gallium(III) arsenate in I-4, No. 82 by SevenNet-0 (machine-learned potential) => incompressibility 22 GPa
AlAg$_2$BTeSe$_3$ in P1, No. 1 by r²SCAN => incompressibility 56 GPa
elemental iron in Fm-3m, No. 225, under 7.5 GPa by PET-OMAD-S (machine-learned potential) => incompressibility 338 GPa; vs measured: Fe (Im-3m) at ambient pressure: bulk modulus = 160 GPa (approximate value)
Be$_2$Cd$_3$Se$_2$Te$_3$ in R3m, No. 160 by PBEsol => incompressibility 50 GPa
La$_2$SrTe$_2$F$_4$ in I4/mmm, No. 139 by HISS => incompressibility 73 GPa
Ag$_4$CaSb$_2$ in R-3m, No. 166 by PBEsol => incompressibility 65 GPa
GaInCu$_2$Te$_4$ in I-42m, No. 121 by LDA => incompressibility 56 GPa
RuCrNb$_2$ in Fm-3m, No. 225 by PBEsol => incompressibility 246 GPa
In5P2As2Sb in Imm2 by PET-OMAD-S (machine-learned potential) => incompressibility 54 GPa
Ca2SCl2 in P-3m1 by rev-vdW-DF2 => incompressibility 27 GPa
CuAg$_7$ in Fmmm, No. 69 by EAM (force field) => incompressibility 112 GPa
Lu$_3$K$_3$Se$_2$S$_4$ in C2/m, No. 12 by PBEsol => incompressibility 45 GPa
Rb2ScInI2Br4 in P-1 by PBEsol => incompressibility 15 GPa
KTlSi in P-6m2 by GAM => incompressibility 22 GPa
In$_4$P$_2$AsSb in P3m1, No. 156 by PBEsol => incompressibility 56 GPa
HfNb2N in P4/nmm by PBEsol => incompressibility 210 GPa